Relaxed structures from a DFT study of a Si vacancy near the interface of SiO2 on 4H-SiC(1-100)

They can include metastable forms and reference structures, such as a clean host or a free molecule. Learned potentials proposed many of the starting structures, and made any amorphous part.

A periodic cell (C80H4O69Si111, net moment 2 μB), relaxed in r2SCAN:
264
Lattice="12.3112 0 0 0 10.0772 0 -0.1149 0.7693 25.09" pbc="T T T"
Si 7.627 5.155 0.189
Si 4.537 5.293 0.188
C 7.77 7.054 0.23
C 4.63 7.203 0.183
H 3.083 10.034 0.204
Si 10.767 5.126 0.317
Si 1.494 5.294 0.326
C 1.513 7.187 0.264
C 10.753 7.039 0.386
Si 9.583 2.691 0.794
Si 3.046 2.778 1.132
C 9.149 4.5 1.083
C 6.072 4.602 1.074
Si 6.197 7.753 1.102
Si 0.019 2.65 1.156
Si 6.072 2.758 1.242
C 0.005 4.538 1.176
C 3.049 4.675 1.195
Si 9.216 7.724 1.234
Si 12.291 7.748 1.203
Si 3.078 7.764 1.156
C 3.101 9.632 1.226
C 12.232 9.618 1.24
C 6.389 9.646 1.333
C 9.041 9.62 1.382
C 1.559 2.082 2.04
C 4.554 2.099 2.04
Si 1.524 0.191 2.066
Si 4.668 0.198 2.075
C 10.797 2.039 2.067
Si 10.702 0.155 2.157
O 7.381 2.348 2.202
C 7.702 9.728 2.16
Si 6.106 5.219 2.897
Si 9.181 5.154 2.895
Si 12.288 5.187 2.948
C 3.06 7.13 2.937
C 6.143 7.096 2.886
Si 3.048 5.242 2.959
C 9.216 7.049 2.965
C 12.292 7.085 2.958
C 7.674 9.586 3.693
Si 1.513 2.695 3.82
Si 4.557 2.702 3.825
Si 7.609 2.724 3.818
Si 10.735 2.684 3.803
C 1.513 4.583 3.848
C 4.583 4.589 3.822
C 7.642 4.586 3.809
C 10.73 4.563 3.805
Si 1.517 7.735 3.837
Si 4.605 7.739 3.805
Si 7.672 7.689 3.813
Si 10.75 7.699 3.848
C 1.51 9.623 3.838
C 4.597 9.626 3.83
C 10.749 9.59 3.888
C 9.166 2.061 4.648
Si 3.05 0.173 4.715
Si 6.15 0.168 4.663
Si 9.184 0.158 4.677
Si 12.286 0.168 4.734
C 3.036 2.068 4.717
C 6.109 2.064 4.689
C 12.272 2.065 4.703
Si 1.504 5.212 5.621
Si 4.586 5.215 5.596
Si 7.66 5.213 5.59
Si 10.734 5.202 5.59
C 1.513 7.106 5.618
C 4.597 7.11 5.588
C 7.668 7.099 5.598
C 10.747 7.091 5.618
Si 3.036 2.693 6.482
Si 6.122 2.687 6.46
Si 9.193 2.686 6.459
Si 12.27 2.691 6.476
C 3.049 4.583 6.504
C 6.12 4.576 6.467
C 9.202 4.574 6.475
C 12.265 4.58 6.496
Si 3.057 7.729 6.493
Si 6.137 7.732 6.474
Si 9.206 7.728 6.486
Si 12.28 7.725 6.509
C -0.029 9.613 6.505
C 3.047 9.617 6.489
C 6.149 9.618 6.451
C 9.195 9.618 6.468
C 4.587 2.064 7.329
C 7.662 2.064 7.346
Si 4.598 10.246 7.342
C 1.488 2.066 7.361
C 10.735 2.072 7.374
Si 1.505 10.248 7.382
Si 7.671 10.248 7.36
Si 10.74 10.251 7.376
Si 6.121 5.212 8.235
C 6.143 7.105 8.246
Si 3.051 5.211 8.288
Si 9.207 5.213 8.258
Si 12.259 5.212 8.281
C -0.039 7.104 8.293
C 3.06 7.105 8.279
C 9.209 7.109 8.266
Si 1.482 2.686 9.129
Si 4.592 2.692 9.082
Si 7.663 2.696 9.117
C 7.655 4.583 9.096
Si 4.622 7.721 9.146
C 4.601 9.605 9.114
C 7.679 9.622 9.138
Si 10.743 2.7 9.174
C 1.485 4.576 9.154
C 4.607 4.582 9.17
C 10.724 4.591 9.207
Si 1.511 7.731 9.16
Si 7.674 7.736 9.152
Si 10.727 7.736 9.183
C 1.5 9.617 9.16
C 10.748 9.626 9.164
C 3.05 2.037 9.914
C 6.11 2.06 9.959
C 9.193 2.068 10.019
Si 3.062 10.216 10.005
Si 6.13 10.253 9.992
Si 9.213 10.262 10.043
C -0.024 2.086 10.103
Si -0.03 10.259 10.079
Si 7.646 5.225 10.844
Si 1.48 5.225 10.921
C 1.516 7.116 10.939
C 4.663 7.104 10.934
C 7.679 7.124 10.939
Si 4.646 5.211 10.984
Si 10.716 5.247 11.017
C 10.709 7.141 10.995
Si 3.034 2.69 11.612
Si 6.066 2.668 11.713
C 3.031 4.579 11.747
Si 9.207 2.677 11.791
C 9.12 4.553 11.774
Si 3.109 7.688 11.779
Si -0.034 7.754 11.813
Si 6.173 7.793 11.835
C 3.075 9.56 11.792
C 6.137 9.667 11.761
C 9.219 9.685 11.837
Si -0.02 2.745 11.925
C 6.206 4.541 11.858
C -0.049 4.64 11.93
Si 9.173 7.807 11.88
C -0.025 9.617 11.88
C 1.608 2.04 12.646
C 4.514 2.081 12.591
C 7.602 2.109 12.63
C 10.731 2.079 12.716
Si 1.565 10.212 12.683
Si 4.591 10.268 12.653
Si 7.647 10.322 12.672
Si 10.758 10.284 12.792
O 8.698 4.938 13.146
O 3.279 6.92 13.236
O 12.233 7.096 13.317
Si 7.154 4.442 13.523
Si 2.986 5.328 13.454
O 6.381 7.492 13.466
O 8.971 7.558 13.515
Si 0.076 5.498 13.617
H 10.661 2.473 13.74
O 2.119 2.511 13.949
O 7.309 2.829 13.886
Si 3.764 2.767 14.125
H 4.625 9.812 14.058
O 1.559 5.239 14.197
O 1.718 9.704 14.213
O 7.609 9.719 14.19
O 4.003 4.395 14.326
Si 7.653 8.09 14.342
O 10.82 9.827 14.367
O 11.377 5.079 14.804
O 6.649 5.123 14.864
O 4.2 2.079 15.494
Si 1.757 9.003 15.665
O 2.788 7.744 15.753
O 7.646 7.826 15.939
Si 11.185 9.423 15.899
O 0.232 8.529 15.972
Si 11.329 4.698 16.376
Si 6.11 5.172 16.383
O 11.001 3.115 16.488
O 5.077 6.423 16.453
O 9.952 8.689 16.611
O 2.281 10.117 16.735
O 11.515 0.634 16.8
Si 3.989 7.538 16.837
Si 4.195 2.852 16.918
O 5.485 3.796 16.96
O 2.951 3.874 17.087
O 0.447 4.948 17.138
O 10.123 5.492 17.085
O 4.622 9.041 17.095
Si 8.501 8.374 17.247
O 7.421 5.285 17.273
Si 11.693 2.047 17.487
O 0.933 2.442 17.723
Si 3.583 10.167 17.714
Si 1.532 3.946 17.839
O 4.17 1.588 17.939
Si 8.8 5.561 18.014
O 7.784 9.67 17.966
O 3.266 7.114 18.231
O 8.666 7.167 18.355
O 11.037 2.142 18.954
O 8.909 4.394 19.152
O 3.167 9.616 19.182
O 1.816 4.358 19.375
Si 8.027 10.238 19.503
Si 3.326 8.042 19.562
O 9.596 9.81 19.637
O 7.907 1.823 19.787
O 4.802 7.822 20.172
Si 8.569 3.288 20.322
O 11.682 8.188 20.419
O 2.074 7.637 20.472
O 7.01 9.361 20.47
Si 11.284 2.192 20.556
Si 10.659 9.412 20.787
Si 1.22 4.361 20.878
O 0.215 3.103 21.023
O 11.519 0.68 21.097
O 9.914 2.846 21.116
O 0.396 5.754 21.071
Si 0.615 7.362 21.1
Si 6.093 8.135 21.086
O 6.895 6.732 21.279
O 7.783 4.233 21.426
O 2.457 4.165 21.945
O 9.646 9.05 21.985
Si 7.783 5.694 22.167
O 9.213 6.489 22.367
O 5.479 8.48 22.535
O 0.677 7.883 22.614
Si 9.347 7.953 23.1
O 2.953 9.084 23.196
Si 2.764 4.517 23.497
O 7.298 5.463 23.712
Si 1.417 8.813 23.684
Si 4.497 8.994 23.687
O 0.688 10.284 23.699
O 4.106 5.444 23.761
O 1.471 5.416 23.919
O 7.965 8.286 23.935
O 7.717 1.065 23.959
H 10.746 5.563 23.978
O 5.038 10.529 23.96
O 10.416 0.986 24.126
O 10.635 8.17 24.067
Si 11.976 1.04 24.636
O 2.908 3.268 24.57
Si 6.278 1.146 24.73
O 0.015 2.638 24.777
Si 9.02 1.351 24.895
O 6.08 2.762 24.902

A periodic cell (C80H4O69Si111, charge -1, net moment 3 μB), relaxed in r2SCAN:
264
Lattice="12.3112 0 0 0 10.0772 0 -0.1149 0.7693 25.09" pbc="T T T"
O 8.891 2.009 0.057
Si 7.622 5.156 0.219
Si 4.51 5.302 0.188
C 7.761 7.053 0.233
C 4.603 7.207 0.186
H 3.061 10.035 0.204
Si 1.462 5.292 0.336
C 1.482 7.189 0.269
Si 10.72 5.114 0.389
C 10.735 7.02 0.402
C 6.047 4.622 1.048
Si 3.013 2.778 1.124
Si 6.183 7.762 1.097
Si 12.269 2.642 1.188
Si 6.052 2.757 1.155
C 9.128 4.543 1.191
C 12.287 4.527 1.193
C 3.024 4.676 1.193
Si 9.203 7.722 1.25
Si 12.27 7.749 1.222
Si 3.056 7.768 1.162
C 3.075 9.634 1.225
C 12.197 9.626 1.242
C 6.362 9.671 1.323
C 9.02 9.617 1.366
Si 9.072 2.717 1.526
C 1.521 2.081 2.036
C 4.532 2.097 2.004
Si 1.502 0.192 2.068
Si 4.647 0.204 2.069
C 10.743 2.057 2.121
Si 10.673 0.172 2.167
C 7.684 9.81 2.151
Si 6.117 5.202 2.887
C 3.061 7.133 2.938
C 6.153 7.099 2.879
Si 3.051 5.245 2.965
Si 9.193 5.221 2.961
Si 12.29 5.184 2.971
C 9.229 7.093 2.989
C 12.294 7.087 2.972
Si 7.754 2.726 3.688
C 7.682 9.604 3.685
Si 1.532 2.701 3.827
Si 4.603 2.708 3.785
C 4.595 4.593 3.809
C 7.657 4.609 3.804
C 10.742 4.575 3.841
Si 1.523 7.739 3.846
Si 4.612 7.743 3.802
Si 7.674 7.706 3.823
C 1.513 9.627 3.839
C 4.602 9.629 3.823
Si 10.774 2.687 3.872
C 1.523 4.587 3.851
Si 10.762 7.719 3.871
C 10.756 9.601 3.895
Si 6.163 0.18 4.645
C 6.183 2.066 4.596
Si -0.013 0.177 4.744
Si 3.062 0.182 4.709
Si 9.2 0.172 4.697
C 0.003 2.071 4.73
C 3.072 2.075 4.696
C 9.228 2.059 4.724
Si 1.523 5.213 5.625
Si 4.596 5.22 5.587
Si 7.675 5.207 5.585
Si 10.747 5.214 5.616
C 1.522 7.11 5.626
C 4.608 7.115 5.585
C 7.679 7.106 5.603
C 10.759 7.102 5.635
Si 6.17 2.691 6.401
C 6.164 9.626 6.439
Si -0.012 2.7 6.494
Si 3.06 2.703 6.47
Si 9.216 2.695 6.488
C -0.027 4.588 6.51
C 3.067 4.588 6.498
C 6.135 4.579 6.456
C 9.214 4.581 6.486
Si -0.019 7.732 6.52
Si 3.07 7.734 6.494
Si 6.148 7.739 6.472
Si 9.214 7.732 6.498
C -0.015 9.619 6.511
C 3.06 9.622 6.484
C 9.208 9.618 6.481
C 4.624 2.072 7.291
C 7.676 2.067 7.342
Si 4.616 10.256 7.327
C 1.517 2.07 7.361
C 10.764 2.08 7.395
Si 1.522 10.255 7.381
Si 7.682 10.255 7.357
Si 10.755 10.26 7.383
Si 6.132 5.216 8.227
C 6.154 7.11 8.245
Si 3.069 5.207 8.281
Si 9.22 5.211 8.261
Si 12.271 5.22 8.292
C -0.027 7.111 8.304
C 3.07 7.107 8.281
C 9.219 7.11 8.277
Si 1.508 2.693 9.122
Si 4.609 2.702 9.055
Si 7.676 2.702 9.106
C 7.665 4.588 9.095
Si 4.633 7.725 9.14
C 4.615 9.611 9.106
C 7.69 9.625 9.138
Si 10.759 2.708 9.181
C 1.501 4.582 9.155
C 4.624 4.587 9.165
C 10.739 4.597 9.216
Si 1.525 7.735 9.162
Si 7.684 7.739 9.152
Si 10.738 7.74 9.188
C 1.514 9.621 9.162
C 10.762 9.63 9.17
C 3.073 2.039 9.903
C 6.122 2.065 9.949
C 9.204 2.071 10.018
Si 3.077 10.221 9.999
Si 6.141 10.259 9.984
Si 9.224 10.266 10.04
C -0.002 2.092 10.106
Si -0.015 10.266 10.078
Si 7.651 5.229 10.837
Si 1.491 5.23 10.917
C 1.528 7.119 10.943
C 4.673 7.107 10.933
C 7.688 7.127 10.943
Si 4.662 5.211 10.972
Si 10.729 5.25 11.016
C 10.719 7.144 11.003
Si 3.054 2.694 11.598
Si 6.076 2.673 11.699
C 3.044 4.582 11.744
Si 9.217 2.682 11.785
C 9.129 4.559 11.773
Si 3.121 7.69 11.778
Si -0.021 7.757 11.814
Si 6.181 7.796 11.831
C 3.088 9.561 11.791
C 6.148 9.67 11.758
C 9.229 9.686 11.838
Si -0.006 2.748 11.92
C 6.216 4.544 11.858
C -0.036 4.643 11.933
Si 9.183 7.809 11.88
C -0.013 9.62 11.883
C 1.624 2.044 12.639
C 4.528 2.083 12.587
C 7.611 2.113 12.626
Si 4.603 10.27 12.647
C 10.742 2.083 12.712
Si 1.579 10.217 12.676
Si 7.657 10.326 12.666
Si 10.768 10.288 12.785
O 8.706 4.939 13.149
O 3.289 6.919 13.239
O -0.061 7.1 13.322
Si 2.997 5.326 13.447
Si 7.161 4.441 13.515
O 6.387 7.497 13.468
O 8.979 7.562 13.52
Si 0.092 5.5 13.613
H 10.671 2.476 13.736
O 2.134 2.511 13.945
O 7.318 2.829 13.884
Si 3.776 2.768 14.115
H 4.637 9.814 14.053
O 1.571 5.237 14.202
O 1.725 9.713 14.215
O 7.616 9.726 14.189
O 4.012 4.396 14.328
Si 7.659 8.096 14.337
O 10.823 9.831 14.367
O 11.389 5.089 14.805
O 6.657 5.119 14.863
O 4.206 2.078 15.49
Si 1.759 9.006 15.66
O 2.788 7.745 15.754
O 7.651 7.831 15.939
Si 11.187 9.424 15.894
O 0.235 8.531 15.972
Si 11.332 4.699 16.37
Si 6.11 5.17 16.375
O 11.008 3.115 16.478
O 5.077 6.421 16.451
O 9.956 8.695 16.618
O 2.281 10.112 16.743
O 11.52 0.634 16.799
Si 3.99 7.537 16.834
Si 4.195 2.85 16.911
O 5.484 3.797 16.962
O 2.95 3.869 17.086
O 0.446 4.948 17.142
O 10.121 5.481 17.086
O 4.625 9.039 17.093
Si 8.503 8.371 17.247
O 7.416 5.287 17.276
Si 11.693 2.047 17.483
O 0.931 2.443 17.731
Si 3.587 10.165 17.715
Si 1.532 3.946 17.838
O 4.17 1.587 17.936
Si 8.797 5.555 18.015
O 7.78 9.659 17.977
O 3.27 7.115 18.231
O 8.671 7.162 18.353
O 11.027 2.142 18.945
O 8.899 4.385 19.152
O 3.182 9.612 19.186
O 1.817 4.363 19.372
Si 8.019 10.228 19.515
Si 3.337 8.036 19.566
O 9.589 9.812 19.65
O 7.893 1.815 19.791
O 4.814 7.806 20.168
Si 8.557 3.281 20.326
O 11.698 8.199 20.375
Si 11.276 2.191 20.547
O 2.086 7.633 20.479
O 7.009 9.348 20.488
Si 10.669 9.407 20.781
Si 1.208 4.372 20.871
O 0.202 3.113 21.006
O 11.524 0.681 21.086
O 9.905 2.834 21.111
O 0.385 5.766 21.052
Si 0.614 7.373 21.088
Si 6.093 8.118 21.106
O 6.9 6.721 21.304
O 7.773 4.222 21.428
O 2.433 4.18 21.944
O 9.682 9.014 21.988
Si 7.797 5.678 22.185
O 9.238 6.461 22.339
O 5.453 8.457 22.544
O 0.636 7.906 22.596
Si 9.375 7.91 23.099
O 2.911 9.047 23.179
Si 2.729 4.532 23.501
O 7.341 5.459 23.734
Si 1.377 8.816 23.69
Si 4.451 8.969 23.685
O 0.662 10.298 23.712
O 4.075 5.451 23.757
O 7.623 0.88 23.903
O 1.436 5.435 23.916
O 7.997 8.239 23.931
O 4.954 10.505 23.948
O 10.372 0.912 24.083
H 10.64 5.47 24.065
O 10.657 8.116 24.074
Si 11.915 1.037 24.638
O 2.845 3.274 24.558
Si 6.209 1.126 24.689
Si 8.943 1.193 24.804
O 5.944 2.732 24.79
O 12.183 2.654 24.79

A periodic cell (C80H4O69Si111, charge +1, net moment 1 μB), relaxed in r2SCAN:
264
Lattice="12.3112 0 0 0 10.0772 0 -0.1149 0.7693 25.09" pbc="T T T"
Si 7.629 5.159 0.166
Si 4.527 5.295 0.179
C 7.767 7.053 0.222
C 4.623 7.202 0.178
H 3.076 10.035 0.2
Si 10.766 5.131 0.324
Si 1.49 5.294 0.322
C 1.502 7.191 0.261
C 10.741 7.032 0.378
Si 9.181 2.592 1.13
Si 3.039 2.781 1.123
C 9.157 4.465 1.068
C 6.081 4.603 1.07
Si 6.191 7.745 1.095
Si -0.005 2.655 1.177
Si 6.063 2.774 1.193
C 12.304 4.533 1.182
C 3.046 4.673 1.195
Si 9.208 7.718 1.23
Si 12.284 7.749 1.201
Si 3.071 7.764 1.153
C 3.094 9.636 1.223
C 12.215 9.628 1.234
C 6.383 9.642 1.327
C 9.032 9.614 1.379
C 1.542 2.079 2.041
C 4.585 2.095 2.034
Si 1.516 0.184 2.067
Si 4.667 0.185 2.072
C 10.714 2.049 2.071
O 7.59 2.386 2.1
Si 10.69 0.146 2.162
C 7.694 9.724 2.159
Si 6.104 5.219 2.9
Si 9.199 5.162 2.901
C 3.06 7.129 2.933
C 6.145 7.093 2.88
Si 3.048 5.243 2.96
Si 12.291 5.19 2.956
C 9.219 7.048 2.959
C 12.293 7.086 2.955
C 7.676 9.581 3.69
Si 1.519 2.696 3.827
Si 4.566 2.706 3.821
Si 10.747 2.688 3.829
C 1.516 4.583 3.847
C 4.587 4.588 3.817
C 7.651 4.584 3.798
C 10.736 4.564 3.812
Si 1.519 7.733 3.84
Si 4.604 7.735 3.806
Si 7.673 7.683 3.814
C 1.51 9.621 3.835
C 4.6 9.624 3.825
Si 7.652 2.736 3.856
Si 10.755 7.696 3.853
C 10.749 9.588 3.888
C 6.134 2.059 4.649
Si 9.188 0.147 4.688
Si -0.021 0.163 4.74
Si 3.053 0.169 4.715
Si 6.154 0.155 4.66
C 3.048 2.066 4.707
C 9.183 2.055 4.665
C 12.281 2.062 4.704
Si 1.509 5.212 5.626
Si 4.589 5.215 5.598
Si 7.667 5.214 5.598
Si 10.741 5.205 5.602
C 1.516 7.105 5.616
C 4.601 7.108 5.584
C 7.673 7.098 5.594
C 10.751 7.091 5.618
C 6.154 9.618 6.445
Si 3.044 2.692 6.481
Si 6.136 2.687 6.455
Si 9.204 2.686 6.482
Si 12.277 2.691 6.485
C 3.055 4.581 6.5
C 6.126 4.573 6.459
C 9.207 4.572 6.476
C 12.271 4.578 6.497
Si -0.027 7.724 6.514
Si 3.061 7.727 6.496
Si 6.14 7.73 6.476
Si 9.211 7.725 6.493
C -0.025 9.612 6.504
C 3.051 9.616 6.484
C 9.198 9.615 6.47
C 4.599 2.062 7.313
C 7.667 2.062 7.345
Si 4.603 10.243 7.342
C 1.497 2.064 7.357
C 10.744 2.07 7.378
Si 1.51 10.247 7.385
Si 7.675 10.245 7.365
Si 10.746 10.248 7.384
Si 6.126 5.21 8.237
C 6.148 7.104 8.241
Si 3.055 5.21 8.291
Si 9.211 5.213 8.266
Si 12.264 5.212 8.288
C -0.035 7.104 8.293
C 3.064 7.104 8.275
C 9.213 7.107 8.265
Si 1.488 2.686 9.132
Si 4.6 2.692 9.079
Si 7.667 2.695 9.123
C 7.659 4.582 9.095
Si 4.626 7.72 9.146
C 4.606 9.604 9.11
C 7.683 9.62 9.136
Si 10.75 2.699 9.183
C 1.491 4.575 9.152
C 4.612 4.58 9.165
C 10.729 4.59 9.208
Si 1.516 7.73 9.162
Si 7.678 7.735 9.155
Si 10.732 7.735 9.188
C 1.505 9.616 9.157
C 10.753 9.624 9.164
C 3.058 2.036 9.908
C 6.114 2.058 9.956
C 9.197 2.067 10.018
Si 3.067 10.215 10.007
Si 6.133 10.252 9.994
Si 9.217 10.261 10.047
C -0.016 2.085 10.102
Si -0.024 10.258 10.083
Si 7.649 5.225 10.847
Si 1.485 5.224 10.924
C 1.521 7.115 10.936
C 4.668 7.103 10.929
C 7.683 7.123 10.937
Si 4.651 5.21 10.985
Si 10.721 5.247 11.022
C 10.713 7.14 10.994
Si 3.041 2.689 11.611
Si 6.07 2.667 11.714
C 3.037 4.578 11.744
Si 9.212 2.676 11.796
C 9.123 4.552 11.774
Si 3.114 7.688 11.779
Si -0.029 7.754 11.814
Si 6.177 7.792 11.835
C 3.08 9.559 11.789
C 6.141 9.666 11.759
C 9.223 9.684 11.835
Si -0.014 2.745 11.928
C 6.209 4.54 11.855
C -0.044 4.639 11.929
Si 9.177 7.807 11.881
C -0.02 9.617 11.878
C 1.614 2.038 12.644
C 4.519 2.08 12.589
C 7.606 2.108 12.63
C 10.736 2.078 12.715
Si 1.57 10.211 12.684
Si 4.595 10.267 12.653
Si 7.651 10.321 12.673
Si 10.763 10.283 12.793
O 8.699 4.938 13.144
O 3.286 6.918 13.233
O 12.239 7.096 13.315
Si 7.156 4.442 13.525
Si 2.992 5.326 13.455
O 6.384 7.49 13.463
O 8.973 7.556 13.513
Si 0.081 5.498 13.62
H 10.667 2.47 13.74
O 2.126 2.511 13.944
O 7.309 2.828 13.883
Si 3.77 2.765 14.127
H 4.629 9.808 14.057
O 1.564 5.237 14.195
O 1.723 9.699 14.211
O 7.611 9.717 14.188
O 4.01 4.393 14.322
Si 7.655 8.088 14.342
O 10.822 9.822 14.364
O 11.378 5.08 14.801
O 6.646 5.125 14.861
O 4.208 2.077 15.494
Si 1.759 9.001 15.666
O 2.79 7.742 15.752
O 7.647 7.825 15.938
Si 11.187 9.423 15.899
O 0.234 8.529 15.97
Si 11.332 4.704 16.375
Si 6.112 5.171 16.385
O 10.999 3.122 16.489
O 5.078 6.42 16.459
O 9.952 8.695 16.612
O 2.283 10.117 16.733
O 11.518 0.639 16.792
Si 3.989 7.535 16.84
Si 4.201 2.85 16.92
O 5.492 3.794 16.963
O 2.957 3.872 17.085
O 0.454 4.952 17.13
O 10.132 5.503 17.086
O 4.622 9.037 17.101
Si 8.5 8.376 17.244
O 7.43 5.284 17.264
Si 11.694 2.05 17.482
O 0.932 2.446 17.724
Si 3.583 10.167 17.714
Si 1.536 3.948 17.83
O 4.173 1.587 17.94
Si 8.804 5.568 18.009
O 7.779 9.672 17.961
O 3.26 7.113 18.233
O 8.664 7.172 18.355
O 11.035 2.139 18.951
O 8.913 4.403 19.152
O 3.163 9.618 19.183
O 1.813 4.366 19.368
Si 8.022 10.246 19.492
Si 3.321 8.044 19.559
O 9.59 9.817 19.635
O 7.904 1.83 19.78
O 4.797 7.822 20.175
Si 8.571 3.292 20.31
O 11.678 8.192 20.414
Si 11.281 2.195 20.549
O 2.075 7.644 20.484
O 7.006 9.372 20.47
Si 10.657 9.419 20.776
Si 1.214 4.364 20.865
O 0.211 3.107 21.023
O 11.515 0.685 21.102
O 9.911 2.848 21.114
O 0.396 5.759 21.077
Si 0.611 7.368 21.093
Si 6.09 8.146 21.076
O 6.903 6.748 21.282
O 7.783 4.235 21.423
O 2.45 4.164 21.94
O 9.647 9.055 21.983
Si 7.782 5.696 22.153
O 9.214 6.483 22.387
O 5.476 8.489 22.533
O 0.658 7.895 22.613
Si 9.344 7.958 23.089
O 2.936 9.095 23.201
Si 2.755 4.514 23.485
O 7.287 5.461 23.703
Si 1.398 8.826 23.676
Si 4.482 8.992 23.673
O 0.67 10.304 23.708
O 4.102 5.433 23.762
O 7.702 1.042 23.946
O 1.466 5.413 23.92
O 7.965 8.292 23.936
H 10.744 5.502 23.999
O 5.012 10.532 23.963
O 10.39 1.037 24.125
O 10.629 8.175 24.067
Si 11.952 1.063 24.633
O 2.897 3.264 24.568
Si 6.265 1.125 24.715
O -0.066 2.678 24.787
Si 8.99 1.339 24.891
O 6.103 2.756 24.884
